DFT results

Within ωB97M-V/SMD//B3LYP-D4, water attack on the SiN_x model cluster Si(NH2)2F-NHSiH3 in the aqueous phase with rupture of the Si–N bond (associative reaction in pure water with 6 more waters included explicitly) (remark: this method missed its lab check; ωB97M-V's Si-N barriers are far below those from measured etch rates) is found to have a gas-phase ΔE_el part of the activation Gibbs energy at 25 °C of -2.6 kJ/mol, a continuum solvation contribution to ΔG‡ at 25 °C of -7.7 kJ/mol, a ΔZPE‡ at 25 °C of 13.6 kJ/mol, a thermal enthalpy contribution to the Gibbs free energy of activation at 25 °C of -7.4 kJ/mol and a −TΔS‡ at 25 °C of 63.8 kJ/mol.